First-principles data

Formula  Space group  Method  Remark  Total magnetic moment per atom [μB/atom]
Ga3AlP4  I-42m  HSE06  -  0.00
monoclinic CuO$_{7}$Pt$_{2}$Ti  #10  r2SCAN+U  -  0.00
tetragonal K$_{2}$NaS$_{4}$Sb  #121  r2SCAN+rVV10  -  0.00
orthorhombic CoCsPrS$_{3}$  #63  r2SCAN+rVV10  4f moments left out  0.00